Computed values

According to r²SCAN, Al diffusion along the Σ17 (410)[001] symmetric tilt grain boundary in fcc Cu (remark: this method missed its lab check) has a migration barrier of the pair of substitutional Al and a vacancy on Cu sites (along [001]) of 0.74 eV and a migration barrier of the Al interstitial or interstitialcy (along [001]) of 0.44 eV.